DFT results

compound & symmetry & case & theory & remark & result \\
\hline
c-Si & - & C_Si–Bi_Si complex, charge 0, spin 1/2, about C3v symmetry, nucleus: Bi with 1 C at 2.60 Å and 3 Si at 2.65 Å, part of the defect, 2.6 Å from the atom with the most spin & PBEsol on HSE06 geometries & - & net spin on the atom (in its Voronoi cell) 0.078 electrons \\
4H-SiC & P6_3mc & Sc_Si–Al_Si complex, 4H polytype, charge -1, spin 1/2, on the hexagonal site of Si and the quasi-cubic site of Si, about Cs symmetry, nucleus: Sc with 4 C at 2.09 to 2.17 Å, part of the defect, 2.14 Å from the atom with the most spin & DD-PBE0 on HSE06 geometries & - & net spin on the atom (in its Voronoi cell) 0.102 electrons \\
HfO2 & Pca21 & Sr on Hf's site next to Y on Hf's site, charge 0, spin 1/2, about C1 symmetry, nucleus: Hf with 7 O at 2.02 to 2.25 Å, 4.39 Å from the atom with the most spin & HSE06 & a lower, rearranged state exists; the electron may be partly the host's own & net spin on the atom (in its Voronoi cell) 0.002 electrons; net p spin on the atom (in its PAW sphere) 0.001 electrons \\